Compound & Space group & System & Method & Remark & Result \\
\hline
In-Ga-Zn oxide (amorphous, 4:1:1 metal atomic ratio) & - & O atom (neighbours Zn at 1.99 Å (which has 3 O), In at 2.15 Å (6 O), In at 2.17 Å (6 O); 2.88 Å from the defect) at interstitial H (charge -1; as H on metal; nearest metals Zn at 1.6 Å, In at 1.8 Å, In at 3.0 Å, Ga at 3.2 Å and In at 3.2 Å) & LAK ΔSCF on r2SCAN geometries & not checked against measurements; a learned potential made the glass; usually not the lowest form at this charge; without the cell's charged background, about 0.2 eV higher per unit of positive charge & E$_{B}$(O 1s) − ⟨E$_{B}$(O 1s, defect-free film)⟩ -0.59 eV \\
amorphous gallium zinc oxide with an atomic Ga:Zn ratio of 5:1 & - & Ga atom (bonded to 5 O; 3.98 Å from the defect) at an O vacancy holding one H (charge -1; as H on metal; the missing O was bonded to 3 Ga; nearest metals Ga at 1.5 Å, Ga at 1.7 Å, Ga at 2.1 Å, Ga at 3.2 Å and Ga at 3.4 Å) & LAK on r2SCAN geometries & such values missed their lab check; a learned potential made the glass; metals trap two of the electrons, and in HSE06 such forms are almost never as stable as charge +1 & ⁷¹Ga quadrupolar coupling constant C_Q 15.3 MHz \\
gas-phase reaction Mo(OiPr)4 → MoH(OiPr)3 + Me2CO & - & - & transition-state theory on PBE0-D3(BJ) & not checked against measurements; a ground state's spin is unsure & common logarithm of the unimolecular rate coefficient in the high-pressure limit (s⁻¹), 200 °C -0.1; common logarithm of the unimolecular rate coefficient in the high-pressure limit (s⁻¹), 300 °C 2.2; common logarithm of the unimolecular rate coefficient in the high-pressure limit (s⁻¹), 400 °C 3.9 \\
elementary step CH$_{3}$C(CH$_{3}$)N* + O* → CH$_{3}$C(CH$_{2}$)N* + OH* on Ni(111) & - & - & optB88-vdW//rev-vdW-DF2 & not checked against measurements & reaction energy for separately adsorbed reactants and products 0.39 eV \\
a-TiO$_{2}$ with a surface OH coverage of 4.1 per nm² & - & reaction [C4H9S]* + MoO2Cl2 → Cl* + [C4H9S]MoO2Cl at a full inhibitor layer of butanethiol (bound by BuSH + OH* → C4H9S* + H2O; 2.7 per nm²), 1.46 nm² cell & ωB97M-V//r2SCAN+rVV10 & not checked against measurements; in the adsorbed product the ligand only bridges to the surface; one patch of a glass that a learned potential made & ΔE, separated reactants → adsorbed products -1.32 eV \\
metathesis reaction NbCl$_{5}$ + AlH$_{3}$ → NbHCl$_{4}$ + AlH$_{2}$Cl in the gas phase & - & - & PW6B95-D3(BJ)//ωB97X-D3(BJ) & not checked against measurements & TS enthalpy at 298 K relative to separated reactants (singlet pathway, step 2 of 2) -110.8 kJ mol⁻¹ \\
adsorbed CO$_{2}$ on NiAl(110) (mixed Al/Ni termination, CO precoverage 8.5 nm⁻²) & - & 0.94 nm² cell & r2SCAN+rVV10//rev-vdW-DF2 & the same calculation in rev-vdW-DF2 missed its lab check on clean surfaces & adsorbate binding energy (negative = attractive) -0.24 eV \\
clean GaAs(111)A-2×2 & - & reaction In(CH3)3(g) → In(CH3)2* + CH3* (dissociative adsorption; In(CH3)2 goes to the As atom and CH3 to the Ga atom) at two bonded surface atoms (bare Ga and bare As), 1.66 nm² cell & RPBE//r2SCAN+rVV10 & not checked against measurements & E$_{ads}$ before reaction (negative = bound) 0.23 eV; reaction energy ΔE, separated reactants → product -0.31 eV \\
InGaZnO$_{4}$ in a low-density amorphous state at 5.53 g/cm³ & - & In atom (bonded to 5 O; 3.89 Å from the defect) at an O vacancy (charge 0; the missing O was bonded to 1 Ga and 2 Zn; nearest metals Zn at 1.7 Å, Ga at 1.9 Å, Zn at 2.5 Å, Zn at 3.3 Å and Ga at 3.8 Å) & HSE06 on r2SCAN geometries & such values missed their lab check, which had only other elements; a learned potential made the glass; it may ionize in a larger cell & quadrupole coupling constant C_Q of ¹¹⁵In -235 MHz \\
Au-Cd compound Au$_{3}$Cd$_{5}$ & #140 & r2SCAN structure & GGA-PBEsol & - & average Fermi velocity 12.2 ×10⁵ m/s \\
zinc blende ZnO with Mg on 25% of the cation sites & - & stress-free, one quasi-random Zn36Mg12O48 cell & r2SCAN+rVV10 & - & effective coordination number (ECN) of Zn 4.0; mean Zn bond length 1.969 Å; effective coordination number (ECN) of Mg 4.0; mean Mg bond length 1.958 Å; effective coordination number (ECN) of O 4.0; mean O bond length 1.966 Å \\
MoCl$_{4}$* + SiCl$_{3}$* → MoCl$_{3}$* + SiCl$_{4}$* on Mo$_{3}$Si(110) (Si termination) & - & - & rev-vdW-DF2 & this method puts whole depositions too far uphill & reaction energy for separately adsorbed reactants and products 0.75 eV \\
ionizing electron–TaCl$_{5}$(PH$_{3}$) collision producing TaCl$_{5}$ + PH$_{3}$⁺ + 2e in the gas phase & - & - & B2GP-PLYP-D3(BJ)//ωB97X-D3(BJ) & not checked against measurements & thermochemical onset at 0 K 10.45 eV \\
wurtzite Al$_{0.75}$Sc$_{0.25}$N with 2.08% of the anions replaced by As & - & stress-free, one quasi-random Al36Sc12N47As cell & DFT-LDA & the same calculation in r2SCAN+rVV10 missed its lab check & in-plane optical dielectric constant (perpendicular to c) 5.29; extraordinary component of the high-frequency dielectric tensor, E ∥ c 5.64 \\
Ir(111) surface with a 1/4 ML (2×2) oxygen overlayer in fcc hollow sites & - & W atom (bonded to 6 F, and to O of the surface) of intact adsorbed WF6, coverage 0.98 per nm² & r2SCAN on r2SCAN+rVV10 geometries & partly dissociated, with a bond stretched by over 18%; a bond of the surface opens & net Bader charge of the tungsten atom in the ground state 3.28 e; atoms-in-molecules (AIM) charge on W with the core vacancy present and its charge counted 3.02 e; screening electrons gained by the adsorbate with the core hole (Bader count, which overstates charge transfer) 0.95 \\
rock-salt MgO supercell with 1 of its 16 Mg atoms replaced by Be & - & (001) film at 0% biaxial strain, space group R3m, pseudocubic axes a ≤ b, single domain at 0 K and fixed strain & DFT-LDA & not checked against measurements; r2SCAN+rVV10 misses the rise in permittivity seen in real (Be,Mg)O films & out-of-plane dielectric constant between fields of ±1 MV/cm 9.95; electric-field-induced polarisation at 1 MV/cm along the stiffer of the two film-normal directions 0.79 μC/cm2; stored energy density at an out-of-plane field of 1 MV/cm in the stiffer direction 0.40 J/cm³ \\
amorphous Ga-Zn oxide (Ga:Zn = 1:2) & - & O atom (neighbours Zn at 1.95 Å (which has 4 O), Zn at 1.96 Å (4 O), Zn at 1.97 Å (5 O), Zn at 2.08 Å (5 O); 2.37 Å from the defect) at interstitial H (charge 0; as H on metal; nearest metals Zn at 1.9 Å, Zn at 1.9 Å, Zn at 2.8 Å, Ga at 2.9 Å and Ga at 3.4 Å) & LAK on r2SCAN geometries & a learned potential made the glass; the structure isn't a minimum in HSE06; this form is never the stable one in HSE06 & l = 0 component of the spin population in the atom's PAW augmentation sphere 0.007 electrons; atomic p spin population (PAW sphere) 0.169 electrons \\
stack of nitrided SiO2 on the polar faces of 4H-SiC & - & interface 1, the Si face, (0001), of 4H-SiC against nitrided SiO2 & HSE06 hybrid DFT & one small model of the interface; this method missed its lab check & valence band offset (VBM of 4H-SiC less that of amorphous SiO2) 2.56 eV; conduction band offset (CBM of amorphous SiO2 less that of 4H-SiC) 1.78 eV \\
beta-Ga2O3 & C2/m & Ca on Ga's site, in its lowest form at each charge & HSE06 hybrid DFT & the supercell may bias an open shell's anisotropy; it may have changed its form; not checked against measurements & (+1/0) charge transition level above the VBM at -2% biaxial strain in the (001) plane 0.370 eV \\
5-coordinated surface site of ScF$_{3}$ (100) & - & reaction Sc* + F* + CH3OH(g) → Sc(OCH3)* + HF(g) at a top Sc atom (originally bonded to 5 F), 1.62 nm² cell & HSE06-D3(BJ)//r2SCAN+rVV10 & not checked against measurements & reaction energy of the ligand's uptake 0.41 eV \\
P(OMe)3 adsorbed on bare Cu(111) & - & coverage 1.14 per nm², intact & vdW-DF2 & the same calculation in r2SCAN+rVV10 missed its lab check & electronic adsorption energy ΔE$_{ads}$, exothermic negative -0.80 eV \\
gaseous BH2(vinyl) & - & name: vinylborane & B2GP-PLYP-D3(BJ)//ωB97X-D3(BJ) & not checked against measurements & ionisation energy (vertical) 10.85 eV; adiabatic ionization potential 9.93 eV; electron affinity at the fixed neutral geometry 0.04 eV; electron affinity (adiabatic) 0.25 eV; anion vertical electron detachment energy (VEDE) 0.28 eV \\
an extra Al atom in amorphous ZnSnO3 & - & Fermi level at mid-gap & HSE06 on r2SCAN geometries & not checked against measurements; a learned potential made the glass & thermodynamically stable charge state 3 e \\
Si in place of Al at the Σ = 7 (321) symmetric tilt grain boundary (tilt axis [$\bar{1}$11]) in CsCl-type RuAl & - & one solute atom per 1.00 nm² & GGA-PBEsol & not checked against measurements & min E$_{seg}$ vs. substitutional solute in bulk RuAl (E$_{seg}$ < 0: segregation favored) -0.23 eV \\